DFT results

According to r²SCAN + dilute-defect thermodynamics with r²SCAN vibrations, interstitial Si in HfSi (Pnma) (in an open site, not as a dumbbell, lowest such form found) (remark: not checked against measurements) has a base-10 logarithm of the equilibrium number of defects per lattice site at 400 °C in the stoichiometric compound of -33.9, a log10 of the equilibrium defect concentration per lattice site at 400 °C with 0.2 at.% excess Hf of -47.9 and a log10 of the equilibrium defect concentration per lattice site at 400 °C with 0.2 at.% excess Si of -23.3.
At the PBEsol + dilute-defect thermodynamics with r²SCAN vibrations level, Al on Au's site paired with interstitial Au in monoclinic AuAl (P21/m) (minimum-energy arrangement from the configurations searched, β (deg) = 92) (remark: not checked against measurements) shows a base-10 logarithm of the equilibrium number of defects per lattice site at 400 °C in the stoichiometric compound of -13.3, a log10 of the equilibrium defect concentration per lattice site at 400 °C with 0.2 at.% excess Al of -11.2 and a log10 of the equilibrium defect concentration per lattice site at 400 °C with 0.2 at.% excess Au of -15.4.
At the RPBE + dilute-defect thermodynamics with r²SCAN vibrations level, Al vacancy in Al3Nb (I4/mmm) (site of multiplicity 2 and symmetry 4/mmm, D022 structure) (remark: the same calculation in r2SCAN missed its lab check on diffusion in compounds) shows a base-10 logarithm of the equilibrium number of defects per lattice site at 400 °C in the stoichiometric compound of -12.8, a log10 of the equilibrium defect concentration per lattice site at 400 °C with 0.2 at.% excess Al of -15.8 and a log10 of the equilibrium defect concentration per lattice site at 400 °C with 0.2 at.% excess Nb of -10.6.
At the PBEsol + dilute-defect thermodynamics with r²SCAN vibrations level, an aluminum monovacancy (VAl) in cubic Al2Sc (Fd-3m) (remark: the same calculation in r2SCAN missed its lab check on diffusion in compounds) shows a base-10 logarithm of the equilibrium number of defects per lattice site at 400 °C in the stoichiometric compound of -10.4, a log10 of the equilibrium defect concentration per lattice site at 400 °C with 0.2 at.% excess Al of -12.7 and a log10 of the equilibrium defect concentration per lattice site at 400 °C with 0.2 at.% excess Sc of -8.1.